First-principles data

Task: estimate the PW91 result for tetragonal Sr2NbZrO6 [P4/mmm].
Answer: density of electronic states g(E) within roughly 0.2 eV on either side of the Fermi level 0.226 states/eV per atom

Q: What does DFT-PBEsol give for rhombohedral IrNi2Cu2 [R-3m] (lattice parameters set to CoNi2Cu2 values)?
A: The average nearest-neighbour interatomic distance is 2.444 Å and the average Ir-site bond length (12 nearest neighbors) is 2.501 Å.

Q: What does DFT (LDA) give for trigonal Ge2SbScO5 [P3m1]?
A: The density of electronic states g(E) within roughly 0.2 eV on either side of the Fermi level is 0.240 states/eV per atom.

Q: What does DFT (r2SCAN) give for tetragonal Li4NH [I4_1/a]?
A: The electron effective mass m* is 0.51 m_0.